DFT results

Compound; Symmetry; Functional; Mass density [g/cm^3]; Nearest-neighbor distance averaged over all atoms [Å]; Cell length a [Å]; c lattice constant [Å]; Average distance from the Ta site to its 4 nearest neighbors [Å]
Na4 O4 Ta1; I4/m, no. 87; GGA-PBE; 3.959; 2.103; 8.425; 3.981; 1.961